Calculated properties

Within a mean-field microkinetic model on rev-vdW-DF2 (worse than guessing on published processes), W growth on W(110) by thermal ALD, half-cycle A: W(CO)6, half-cycle B: O2 (doses: 10 Pa for 2 s then 100 Pa for 10 s, with 5 s purges) (remark: this model missed its lab check; the growth of metal is probably false, as such processes give oxides; the model has no sink for the precursor's carbon, so any that stays limits growth; saturation is unsure, as dense layers rebuild the surface; self-limited growth) is found to have a net W growth per cycle (400 °C) of 2.4 atoms/nm².